| formula | symmetry | system | theory | remark | result | observed |
|---|---|---|---|---|---|---|
| magnesium silicon nitride | R3m | C atom occupying a N lattice site (3-fold site), 1 out of 14 | DFT-r2SCAN | - | net spin moment of the cell 1 μB; largest spin moment on one atom 0.118 μB | - |
| GeSi2N4 | P21/m | (010) surface, 7.4 Å film | DFT (LDA) | - | surface energy 2.85 J/m² | - |
| CoNiSi2 | P21 | - | DFT-PBEsol | - | density of states within about 0.2 eV of the Fermi level 0.406 states/eV per atom | - |
| In3Ga3Se4Te2 | Cm | free-standing 2D crystal, layer count 1 | PET-MAD-S 1.6+D3(BJ) (machine-learned potential) | - | cleavage energy 0.28 J/m² | - |
| Al3As2Sb | Cm | - | BLYP | - | calculated widest gap near the Fermi level 1.393 eV; calculated gap between filled and empty levels 1.393 eV | - |
| SnSi7 | P3m1 | neutral Si vacancy (site 6 of 7), 32-atom cell, Sn-rich | DFT-PBE | doubtful: it includes the strain energy of another functional's geometry | formation energy 0.65 eV | - |
| KHg2 | Imma | neutral K monovacancy, potassium-rich, 24 atoms/cell | DFT-r2SCAN | - | formation energy 1.29 eV | - |
| hcp Cu | P63/mmc | (10-11) surface, 9.8 Å film | DFT (LDA) | doubtful: it includes the strain energy of another functional's geometry | surface energy 1.89 J/m² | Cu (Fm-3m): mean surface energy 1.65 J/m² (solid-vapor) |
| Zr6CN5 | P-3m1 | neutral Zr vacancy (site 3 of 3), 36-atom cell, from the pure elements | DFT-PBEsol | doubtful | formation energy 3.71 eV | - |
| NiCuAl(010) surface | Cm | t_film = 4.1 Å | PET-OMat-S (machine-learned potential) | - | surface energy 1.80 J/m² | - |
| SnBi2Se2S | Imm2 | - | DFT-PBE | - | density 7.325 g/cm³; mean distance to the nearest neighbour 2.989 Å; lattice constant a 4.618 Å; lattice constant b 6.074 Å; lattice constant c 11.74 Å; mean distance from Se to its 6 nearest neighbours 3.056 Å | - |
| LuGa3 | Pm-3m | - | DFT-r2SCAN | - | density of states within about 0.2 eV of the Fermi level 0.364 states/eV per atom; mean Fermi velocity 8.305 10⁵ m/s | - |
| NaCuO2 | C2/m | Li substituting for Na, 1 in 12 | PET-OMAD-S (machine-learned potential) | - | substitution energy -0.28 eV | - |
| CoNiSi4 | R-3m | - | DFT (LDA) | - | density of states within about 0.4 eV of the Fermi level 0.180 states/eV per atom | - |
| B2 PdAl | Pm-3m | - | PET-OMat-S (machine-learned potential) | - | formation energy -0.87 eV per atom | PdAl (phase not stated): formation enthalpy -180 kJ/mol |
| Li2Pt | P6/mmm | (11-20) surface, 12.5 Å film | PET-MAD-S 1.6 (machine-learned potential) | - | surface energy 0.92 J/m² | - |